r2SCAN+rVV10 predicts that Ba2ZnSnS5 [Cmc21] has a ΔE(VB1–VB2) of 0.01 eV.
r2SCAN+rVV10 gives Cs3RbCu2P2 [Pm] a ΔE(VB1–VB2) of 0.65 eV.
r2SCAN+rVV10 predicts that CH4MoN2O4 [P2/c] has a ΔE(VB1–VB2) of 0.00 eV.
DFT (r2SCAN) predicts that BiRhO3 [R3c] has a ΔE(VB1–VB2) of 0.19 eV.